First-principles data

formula; symmetry; system; theory; remark; result
ZrMnIrGe; F-43m; -; r²SCAN; -; calculated band gap 0.8 eV
PbGe₂SSe₂; Imm2, no. 44; at a pressure of 4 GPa; DFT-LDA; -; volume 21 Å³/atom
Na₂HgSiS₃Se; Cm, no. 8; -; DFT-LDA; doubtful: it includes the strain energy of another functional's geometry; formation energy -0.8 eV/atom
Rb₂VBr₅; I4mm, no. 107; -; HSEsol; -; magnetic moment 0.2 μB/atom